DFT results

cuprite (Cu2O), N_O-V_O complex, q = -1 by r²SCAN (remark: such values missed their lab check, which had only other elements) -> mean initial-state Cu 2p binding energy shift of 3 atoms at 1.9 Å from the defect centre, relative to the pristine crystal -0.66 eV, mean initial-state Cu 2p binding energy shift of 3 atoms at 2.1 Å from the defect centre, relative to the pristine crystal -0.34 eV, defect-induced change in the 2p binding energy of one copper atom 3.3 Å from the center of the defect (initial-state model, relative to the perfect crystal) -0.62 eV, ΔE_B(Cu 2p) relative to the perfect crystal (initial state, mean of 2 atoms 3.6 Å from the defect centre, 3rd highest value among 3 kinds of site there) -0.56 eV, copper 2p initial-state chemical shift in binding energy, referenced to the perfect lattice, for the atom with the 2nd highest value among 3 distinct kinds lying 3.6 Å from the centre of the defect -0.44 eV, initial-state Cu 2p ΔBE referenced to the defect-free host (1 atom, distance to defect center 3.6 Å, algebraic maximum over 3 nonequivalent sites at that distance) -0.33 eV